Crystal, Symmetry, System, Theory, Result
SnPbGe₂, Pmm2, -1.6% strain applied along the [001] axis, GGA-PBE, maximum distance from Sn to its first-shell neighbors 2.899 angstrom; avg. transverse strain εT 0.601 %
PbVGe₂, P4̄m2, lattice fixed to that of PbSiGe₂, r²SCAN, N(E) within ~0.2 eV of EF 0.598 states/eV per atom; Fermi-surface average of vF 2.723 10⁵ m/s; near-EF spin polarization 64.88 %; maximum spin magnetic moment on a single atom 1.217 μ_B